{"compound": "intermetallic FePtNi2", "space_group": "P4/mmm", "method": "PET-OMat-S (machine-learned potential)", "E_f [eV per atom]": -0.2}
{"compound": "MgZnGe", "space_group": "P63/mmc", "method": "r²SCAN+SOC", "E_f [eV per atom]": -0.1}
{"compound": "strontium calcium thallium oxide (SrCa2Tl4O9)", "space_group": "R32", "method": "HSE06 hybrid DFT", "remark": "doubtful: it includes the strain energy of another functional's geometry", "E_f [eV per atom]": -1.4}
{"compound": "vanadium zinc nitride (V3ZnN2)", "space_group": "P6_3/mmc", "method": "DFT (PBEsol)", "E_f [eV per atom]": -0.9}
{"compound": "CdSeO4", "space_group": "Pmn2_1", "method": "MACE-MPA-0 (machine-learned potential)", "E_f [eV per atom]": -1.0, "expt.": "CdSeO4 (phase not stated): formation enthalpy = -1.093 eV/atom (single crystal, 298 K)"}
{"compound": "intermetallic FeRh2Zn", "space_group": "P4/mmm", "method": "DFT (PBEsol)", "E_f [eV per atom]": -0.2}
{"compound": "Ge8SiC7", "space_group": "P3m1", "method": "rev-vdW-DF2", "E_f [eV per atom]": 0.7}
{"compound": "strontium ruthenium iron oxide (SrRuFeO6)", "space_group": "P-31m", "method": "revTPSS", "remark": "not the ground state; doubtful: it includes the strain energy of another functional's geometry", "E_f [eV per atom]": -1.4}
{"compound": "intermetallic NiSn4", "space_group": "P3_121", "method": "PET-OMat-S (machine-learned potential)", "E_f [eV per atom]": -0.1}
{"compound": "tin titanium telluride (SnTiTe4)", "space_group": "P2/m", "method": "rev-vdW-DF2", "E_f [eV per atom]": -0.4}
{"compound": "TaMoCo2", "space_group": "P21/m", "method": "r2SCAN meta-GGA", "E_f [eV per atom]": 0.1}
{"compound": "CoAsO4", "space_group": "Pnc2", "method": "r2SCAN meta-GGA", "remark": "doubtful: it includes the strain energy of another functional's geometry", "E_f [eV per atom]": -1.3}
{"compound": "intermetallic WCuAl", "space_group": "Imma", "method": "HSE06 hybrid DFT", "E_f [eV per atom]": -0.1}
{"compound": "iron tin silicide (Fe6SnSi)", "space_group": "R-3m", "method": "WC", "E_f [eV per atom]": -0.1}
{"compound": "lanthanum ruthenium lead silicide (LaRuPbSi)", "space_group": "P2_1/m", "method": "SCAN", "remark": "doubtful: it includes the strain energy of another functional's geometry", "E_f [eV per atom]": -0.8}
{"compound": "barium strontium tin sulfide (Ba2Sr2SnS5)", "space_group": "P1", "system": "P1 chemical order, 44% hetero-pairs", "method": "vdW-DF2", "remark": "doubtful: it includes the strain energy of another functional's geometry", "E_f [eV per atom]": -2.0}
{"compound": "vanadium tin platinum telluride (VSn2PtTe8)", "space_group": "P3m1", "method": "vdW-DF2", "remark": "doubtful: it includes the strain energy of another functional's geometry", "E_f [eV per atom]": 0.0}
{"compound": "intermetallic Nb6AgHg3", "space_group": "Amm2", "method": "PET-OMat-S (machine-learned potential)", "E_f [eV per atom]": 0.1}
{"compound": "KO2Cl", "space_group": "Cmcm", "method": "SevenNet-0 (machine-learned potential)", "E_f [eV per atom]": -0.8}
{"compound": "rubidium mercury gallium telluride (RbHg2GaTe4)", "space_group": "I222", "method": "DFT (PBEsol)", "E_f [eV per atom]": -0.4}
{"compound": "intermetallic Ti4AuTl3", "space_group": "P4/mmm", "method": "rev-vdW-DF2", "remark": "doubtful: it includes the strain energy of another functional's geometry", "E_f [eV per atom]": 0.0}
{"compound": "PbPtO3", "space_group": "Cmcm", "method": "DFT (PBEsol)", "E_f [eV per atom]": -0.9}
{"compound": "YMn2Ga2", "space_group": "P4/nmm", "method": "DFT (PBEsol)", "E_f [eV per atom]": -0.2}
{"compound": "In2GaBAs4", "space_group": "I-42m", "method": "HSE06 hybrid DFT", "E_f [eV per atom]": -0.2}
{"compound": "Ti2N2BrI", "space_group": "Pmm2", "method": "PET-OMAD-S+D3(BJ) (machine-learned potential)", "E_f [eV per atom]": -1.5}
{"compound": "ZrTiS4", "space_group": "C2/m", "method": "DFT-LDA", "remark": "doubtful: it includes the strain energy of another functional's geometry", "E_f [eV per atom]": -1.6}
{"compound": "Li2Ga2Se3Te", "space_group": "C2", "method": "DFT (PBEsol)", "E_f [eV per atom]": -0.8}
{"compound": "Zn3Sn3Se5Te", "space_group": "C2/m", "method": "r2SCAN meta-GGA", "E_f [eV per atom]": -0.4}
{"compound": "KScSiSe2S2", "space_group": "P2_1", "method": "SCAN+rVV10", "remark": "doubtful: it includes the strain energy of another functional's geometry", "E_f [eV per atom]": -1.4}
{"compound": "intermetallic CoNi5Ti", "space_group": "I4mm", "method": "PET-OMat-S (machine-learned potential)", "E_f [eV per atom]": -0.1}
{"compound": "intermetallic Ni2Fe2Co2Pd", "space_group": "Pm", "system": "Pm chemical order, 42% hetero-pairs", "method": "r2SCAN meta-GGA", "remark": "doubtful: it includes the strain energy of another functional's geometry", "E_f [eV per atom]": 0.0}
{"compound": "CdZn3S3Se", "space_group": "Pmm2", "method": "HSE06 hybrid DFT", "remark": "doubtful: it includes the strain energy of another functional's geometry", "E_f [eV per atom]": -0.9}